- intermediate state of parallel-stacked bilayer InSe midway between the AbbA BccB and AbbA CaaC configurations, under a vertical pressure of 0.5 GPa, sites lettered from the bottom, anions in capitals: rev-vdW-DF2 (remark: not checked against measurements; sensitive to the choice of valence shells) energy (enthalpy) relative to AbbA BccB stacking 25.92 meV per unit cell, vdW gap d_vdW (atomic plane to atomic plane) 3.052 Å